DFT results

SrZnVF6 (P312) by r²SCAN+U -> conduction-band density-of-states effective mass 0.36 m₀, effective density of states in the conduction band at 300 K 5.3e+18 cm⁻³, ΔE to next CB (same spin) 2.22 eV, energy distance to the bottom of the conduction band of opposite spin 0.15 eV, mh* (DOS) 42 m₀, hole effective density of states (Nv) at 300 K 6.9e+21 cm⁻³
actinium bromide (#176) by r²SCAN+rVV10 -> Pugh's ratio B/G 1.95, longitudinal wave speed cL 2.94 km/s, shear wave velocity 1.62 km/s, average speed of sound 1.81 km/s, θD 167 K, minimum lattice thermal conductivity 0.33 W m⁻¹ K⁻¹
PtLi₈O₆ (#148) by r2SCAN -> conduction-band density-of-states effective mass 7.4 m₀, effective density of states in the conduction band at 300 K 5.1e+20 cm⁻³, energy separation to the next conduction band 0.21 eV, hole eff. mass 2.8 m₀, mh* (DOS) 6.5 m₀, hole effective density of states (Nv) at 300 K 4.2e+20 cm⁻³
Cs3At2Br (P-3m1) by r²SCAN+rVV10 -> V/N 55.3 Å³/atom
TiPbSr₂O₆ (#14) by r2SCAN -> E_hull 33 meV per atom, cohesive energy of the solid 5.47 eV atom⁻¹, density ρ 6.59 g/cc, heat of formation with spin-orbit effects included -2.636 eV atom⁻¹
BiAgCa₂Se₄ (#10) by r²SCAN+rVV10 shifted to the HSE06 gap -> calculated optical absorption onset relative to Eg 0.34 eV, E_onset (direct absorption, α = 10/μm) 2.92 eV, α_direct at λ = 589 nm 1.4 per μm, photovoltaic efficiency limit of a 0.5 μm film from direct optical transitions 21.7 %
ordered Na₀.₂Li₀.₈I (#139) by r²SCAN+rVV10 -> ab-plane effective electron mass 0.41 m₀, me* along c 0.66 m₀
Li2Th(AsO4)2 (P21/c) by r²SCAN shifted to the HSE06 gap -> n(0) 1.76, ε∞ 3.09, 589 nm refractive index 1.78, optical birefringence (λ → ∞) 0.043, birefringence at 589 nm 0.044, Abbe coefficient 52
BiPb₃Pt (#136) by r²SCAN+rVV10 -> mean net atomic charge of Pt from Bader analysis -0.90 e, mean net atomic charge of Pb from Bader analysis 0.25 e, mean net atomic charge of Bi from Bader analysis 0.15 e
Cu₂SrP₂ (#139) by r2SCAN -> V/N 16.6 Å³/atom
C₈H₁₀FeO₄ (#2) by r²SCAN+rVV10 -> hole effective density of states (Nv) at 300 K 1e+21 cm⁻³, spacing between the uppermost valence band and the next one of like spin 0.91 eV
MnCu₄Se₄ (#121) by r2SCAN -> modulus of elasticity in shear 25.8 GPa, E 68.8 GPa, Poisson's ratio σ 0.33, density ρ 5.95 g/cc, bulk modulus 67.7 GPa, universal anisotropy factor AU 0.26
Rh₂Ca₂O₇ (#227) by r2SCAN -> logarithmic volume derivative of the magnetic moment 0.03, bulk modulus 162 GPa
In₅ZnS₈ (#216) by r2SCAN -> S 3p-band center vs. EF (occupied states) -4.56 eV
CuCaP₂ (#42) by r2SCAN -> absorption cross section per particle volume (C_abs/V) for a small sphere immersed in water, 400 to 700 nm 14 μm²/μm³, absorption cross section per particle volume (C_abs/V) for a small sphere immersed in water, 700 to 1350 nm 8.8 μm²/μm³
Ga₃CuY₄ (#123) by r2SCAN -> Y-4d N(EF) per eV per Y atom 0.91, Cu-3d N(EF) per eV per Cu atom 0.15, Ga-4s N(EF) per eV per Ga atom 0.026, Ga-4p N(EF) per eV per Ga atom 0.21
VAg₃F₈ (#21) by r2SCAN -> shortest V–F bond length 1.80 angstrom, shortest Ag–F bond length 2.10 angstrom
Ga₄CoSr (#51) by r2SCAN -> mean net atomic charge of Sr from Bader analysis 1.32 e, mean net atomic charge of Co from Bader analysis -0.65 e, mean net atomic charge of Ga from Bader analysis -0.17 e
TiHf₂ScN₄ (#10) by r2SCAN -> electric field gradient Vzz at Sc 0.16 ×10²¹ V/m², (Vxx − Vyy)/Vzz at the Sc site 0.87, abs(CQ) for Sc 0.870 MHz, highest Sc NQR frequency 0.171 MHz, electric field gradient Vzz at Ti -0.44 ×10²¹ V/m², (Vxx − Vyy)/Vzz at the Ti site 0.45
rubidium copper trifluoride (#140) by r2SCAN -> Pugh's ratio B/G 1.75, longitudinal wave speed cL 4.31 km/s, shear wave velocity 2.46 km/s, average speed of sound 2.73 km/s, θD 336 K, minimum lattice thermal conductivity 0.87 W m⁻¹ K⁻¹
C₆H₄N₃Cl (#2) by r²SCAN+rVV10 -> C11 40.1 GPa, C12 5.2 GPa, C13 5.0 GPa, C22 21.5 GPa, C23 10.1 GPa, C33 46.1 GPa
Sr3ScNb2O9 (P-3m1) by r2SCAN -> C11 293 GPa, C12 104 GPa, C13 120 GPa, C33 280 GPa, C44 107 GPa, C14 -20.7 GPa
Ca2Pt3InAl4 (P-4m2) by r2SCAN -> absorption cross section per particle volume (C_abs/V) for a small sphere immersed in water, 400 to 700 nm 28 μm²/μm³, absorption cross section per particle volume (C_abs/V) for a small sphere immersed in water, 700 to 1350 nm 4.4 μm²/μm³
BiGaCa₂As (#11) by r²SCAN+rVV10 -> absorption cross section per particle volume (C_abs/V) for a small sphere immersed in water, 400 to 700 nm 10 μm²/μm³, absorption cross section per particle volume (C_abs/V) for a small sphere immersed in water, 700 to 1350 nm 3.3 μm²/μm³